When Nb substituting for Mg in Mg2Si in Fm-3m (2.5% Nb) is calculated with PBEsol+SOC (remark: doubtful: the moment doesn't fit the electron count, so bands are partly filled on this k-mesh), the net spin moment of the cell is 1.674 μB, the largest spin moment on one atom is 0.682 μB and the largest orbital moment on one atom, in size is 0.037 μB.